## rhombohedral Ga₅AlN₄P₂ [R3, #146], B_{Ga} (next to 4 N), 1 out of 10
HSE03 results
calculated maximum gap around the Fermi energy: 1.365 eV
calculated occupied-unoccupied gap: 1.365 eV

## cubic Ca₃PBr₃ [Pm-3m, #221], Cu_{Ca}, 4.76% Cu-doped
PBEsol+D3(BJ) results
remark: doubtful: the moment doesn't fit the electron count, so bands are partly filled on this k-mesh
calculated maximum gap around the Fermi energy: 1.577 eV
calculated occupied-unoccupied gap: 0.000 eV

## tetragonal MgAg₂SiSe₄ [I-42m, #121], Ge_{Si}, 1 out of 4
DFT-HSE06 results
calculated maximum gap around the Fermi energy: 1.608 eV
calculated occupied-unoccupied gap: 1.608 eV

## Ti2Fe2Rh2GaAl [P-4m2]
DFT-HSE06 results
calculated maximum gap around the Fermi energy: 1.129 eV
calculated occupied-unoccupied gap: 1.129 eV

## monoclinic Ba₂ZnO₂Cl₂ [C2/m, #12]
DD-r²SCANH results
calculated maximum gap around the Fermi energy: 6.993 eV
calculated occupied-unoccupied gap: 6.993 eV

## monoclinic CuSi₂P₃ [Cm, #8], Ge_{P} (next to 2 Cu and 2 Si), 1 out of 15
DFT-PBEsol results
calculated maximum gap around the Fermi energy: 0.244 eV
calculated occupied-unoccupied gap: 0.000 eV

## natisite-type Na₂TiGeO₅
DFT-HSE06 results
calculated maximum gap around the Fermi energy: 5.371 eV
calculated occupied-unoccupied gap: 5.371 eV

## rhombohedral CsLi₂BiBr₆ [R-3, #148], Ni_{Li}, 1 out of 6
DD-r²SCANH results
remark: doubtful
calculated maximum gap around the Fermi energy: 2.829 eV

## K4H3Cl [Cmmm]
DFT-HSE06 results
calculated maximum gap around the Fermi energy: 4.701 eV
calculated occupied-unoccupied gap: 4.701 eV

## trigonal CaMg₅As₄ [P-3m1, #164], In_{Mg} (site 1 of 3), 1 out of 35
DFT-HSE06 results
calculated maximum gap around the Fermi energy: 0.477 eV
total magnetic moment per cell: 1 μB
largest single-site spin moment (m_max): 0.279 μB

## Li8N2Te [I41md], Se substituting for N, 1 in 8
r²SCAN+rVV10 results
calculated maximum gap around the Fermi energy: 2.761 eV
calculated occupied-unoccupied gap: 0.000 eV

## trigonal HfZr₂S₄Se₂ [P-3m1, #164], Se_{S}⁰ (next to 3 Zr), periodic cell with 36 atoms
HISS+SOC results
calculated maximum gap around the Fermi energy: 1.328 eV
calculated occupied-unoccupied gap: 1.328 eV